Computed values

Calculations on calcite-type FeBO3 (R-3c) with PBE (remark: not the ground state) yield a theoretical density of 4.075 g/cm3, a mean nearest-neighbour distance of 1.521 Å, a cell parameter a of 4.690 Å, a length of lattice vector c of 14.71 Å and a ⟨d⟩ from the Fe site to its 6 NNs of 2.063 Å. As measured, it has a density of 4.28 g/cm³ (trigonal, 298 K, X-ray density) and a = 4.628, c = 14.488 Å (calcite type, 298 K, X-ray powder diffraction).